Calculations on Li-Ga co-doped wurtzite ZnO with 25% Li and 25% Ga on the cation sites (zero pressure, one Zn24Li12Ga12O48 SQS) with r2SCAN+rVV10 yield a mean internal coordinate u of 0.3799.